Computed values

With r2SCAN+rVV10, we obtain for selenium-substituted Zn0.67Mg0.33O in the wurtzite structure at an anion-site concentration of 2.08% (zero stress, one Zn32Mg16O47Se special quasirandom structure (SQS), single-domain) (remark: not checked against measurements) a piezoelectric constant e33 of 1.48 C/m², a piezoelectric constant e31 of -0.64 C/m², a piezoelectric constant e15 of -0.47 C/m² and a piezoelectric constant e31,f of a clamped film of -1.47 C/m².

With r²SCAN, we obtain for polar orthorhombic (Pca21) Hf0.5Zr0.5O2 with Ti on 6.25% of the cation sites (coherently strained (001) film, 0% biaxial, disorder represented by one Hf15Zr15Ti2O64 quasirandom cell, single ferroelectric domain, 1-axis long, 3-axis parallel to the fluorite-referenced polarization) (remark: not checked against measurements) a piezoelectric constant e33 of -1.86 C/m², a piezoelectric constant e31 of -3.11 C/m², a piezoelectric constant e32 of -2.25 C/m², a piezoelectric constant e15 of -0.55 C/m² and a piezoelectric constant e24 of 0.60 C/m².